Task: estimate the SOGGA11 result for tetragonal Mo₂CrPtN (molybdenum chromium platinum nitride) (space group P4/mmm).
Answer: density of states within about 0.4 eV of the Fermi level 1.006 states/eV per atom, spin polarisation near the Fermi level -0.46 % and largest spin moment on one atom 0.902 μB